Computed values

BEEF-vdW predicts that cubic SnTi3 (Pm-3m) (+1.6% biaxial strain in the (001) plane, other dimensions held) has a lowest optical phonon at the zone centre (negative if imaginary) of 144.2 cm⁻¹.
DFT-LDA gives hexagonal Pt5W (P-62m) a density of states within about 0.2 eV of the Fermi level of 1.101 states/eV per atom.
DFT (PBEsol) predicts that triclinic BrCdCl5IrRb (P1) has a transverse speed of sound in a polycrystal of 1.271 km/s and an elastic Debye temperature of 136.8 K.
DFT (r2SCAN) gives Cs2Na3LiAs2 (Pm) an electron effective mass of 0.16 electron masses.
MACE-MPA-0 (machine-learned potential) gives monoclinic Al5InO18Y6 (Cm) a volume of 12 Å³ per atom.
DFT-LDA gives orthorhombic gallium (Cmcm) a lowest optical phonon at the zone centre (negative if imaginary) of 43.50 cm⁻¹.
DFT (r2SCAN) predicts that monoclinic ordered FrK2I2Br0.5Cl0.5 (Cm) has a volume of 46 Å³ per atom.
DFT (r2SCAN) predicts that orthorhombic ordered Ga0.75Al0.25Sb0.25As0.75 (Pmm2) has a lowest optical phonon at the zone centre (negative if imaginary) of 68.73 cm⁻¹, a mean lattice thermal conductivity at 300 K of 27.81 W/(m K) and a mean lattice thermal conductivity at 300 K with a single isotope of each element of 28.38 W/(m K).